{"formula": "reaction Al(CH3)2Cl* → Al(CH3)Cl* + CH3* on Al-terminated RuAl(100) precovered with 1.9 chd per nm²", "case": "1.61 nm² cell, chd: 1,3-cyclohexadiene", "xc": "optB88-vdW//rev-vdW-DF2", "remark": "the same calculation in rev-vdW-DF2 missed its lab check on clean surfaces' barriers; the clean surface's cell may differ in width", "energy of the transition state less that on the clean surface, both relative to the gas [eV]": 0.03}
{"formula": "WC", "sg": "P-6m2", "case": "In diffusion via vacancies, on W's site, paired with a vacancy of W", "xc": "PBEsol on r2SCAN geometries", "remark": "not checked against measurements; activation energies built on it missed their lab check", "migration barrier (within the (001) plane) [eV]": 4.28, "upper bound on the migration barrier (in all three dimensions) [eV]": 4.28, "top of the highest hop in which the guest moves (above the lowest guest-vacancy pair) [eV]": 1.73}
{"formula": "O vacancy in amorphous In2O3 (in cells of 150 atoms)", "case": "16 sampled sites that can trap electrons, Fermi level at the conduction band minimum", "xc": "r2SCAN", "remark": "a learned potential made the glass; not checked against measurements", "share of sites whose stable charge is +2 [%]": 100}
{"formula": "sapphire (Al2O3)", "case": "Fe in an interstitial position (Fe_i), charge +3, 1 unpaired electron, no free-carrier scattering, 1e20 defects/cm³, averaged over directions", "xc": "HSE06 (partly with r2SCAN force constants) + T-matrix and Boltzmann transport", "remark": "the same calculation in r2SCAN missed its lab check on dopants that give free carriers; the defect's scattering is probably a little low; leaves out scattering by the defect's spin or reorientation", "lattice thermal conductivity at 200 K [W/(m K)]": 43.7, "lattice thermal conductivity at 400 K [W/(m K)]": 20.2, "lattice thermal conductivity at 600 K [W/(m K)]": 14.0}